{"formula": "substrate-free HfO2 film 6 cation layers thick, cut parallel to the (100) plane of the monoclinic P21/c crystal", "case": "1×2 cell, bare", "xc": "r²SCAN+rVV10", "remark": "not checked against measurements", "mean cation Bader charge in cation layer 1 (counted from the surface, mean of both faces) [e]": 2.57, "mean cation Bader charge in cation layer 2 (counted from the surface, mean of both faces) [e]": 2.64, "mean cation Bader charge in cation layer 3 (counted from the surface, mean of both faces) [e]": 2.65}
{"formula": "substrate-free Hf0.5Zr0.5O2 film 7 cation layers thick, cut parallel to the (101) plane of the monoclinic P21/c crystal", "case": "Hf and Zr in alternate planes, bare", "xc": "r²SCAN+rVV10", "remark": "not checked against measurements", "mean cation Bader charge in cation layer 1 (counted from the surface, mean of both faces) [e]": 2.56, "mean cation Bader charge in cation layer 2 (counted from the surface, mean of both faces) [e]": 2.66, "mean cation Bader charge in cation layer 3 (counted from the surface, mean of both faces) [e]": 2.66, "mean cation Bader charge in cation layer 4 (counted from the surface, mean of both faces) [e]": 2.66}
{"formula": "polar o-phase (Pca21) ZrO2 (111) film with 4 layers of metal ions and vacuum on both sides", "case": "polar axis c, with 1 × (OH⁻ added on the positive face and H⁺ added on the negative face) per 46 Å² cell", "xc": "r²SCAN+rVV10", "remark": "not checked against measurements", "mean cation Bader charge in cation layer 1 (counted from the polarization's positive face) [e]": 2.66, "mean cation Bader charge in cation layer 2 (counted from the polarization's positive face) [e]": 2.68, "mean cation Bader charge in cation layer 3 (counted from the polarization's positive face) [e]": 2.69, "mean cation Bader charge in cation layer 4 (counted from the polarization's positive face) [e]": 2.66}